Computed values

Si at the Σ11 (332)[1-10] symmetric tilt grain boundary in fcc Al, 0.89 solute atoms per nm² by r²SCAN (remark: this method missed its lab check) -> impurity segregation energy at its preferred segregation site, relative to its preferred site in bulk aluminum (negative if bound) -0.32 eV